Computed values

At the sX-LDA level, the monoclinic InAlPAs(010) surface in Cm, No. 8 (thickness t = 6.1 Å) shows a theoretical band-gap energy of 0.9 eV.